* orthorhombic GaIn2Te2Se (Immm, No. 71), under 1 GPa pressure: r2SCAN meta-GGA lattice constant a 4.187 Å, lattice constant b 6.062 Å, lattice constant c 12.56 Å, density 6.598 g/cm³, mean distance to the nearest neighbour 2.906 Å, shortest distance from Se to its first shell of neighbours 2.880 Å
* trigonal SnTiS3Se (P3m1, No. 156), under biaxial strain of -3% in the (0001) plane: PBE+D3(BJ) lattice constant a 3.447 Å, lattice constant c 11.76 Å, density 4.690 g/cm³, mean distance to the nearest neighbour 2.490 Å, shortest distance from Se to its first shell of neighbours 2.565 Å, longest distance from Se to its first shell of neighbours 2.565 Å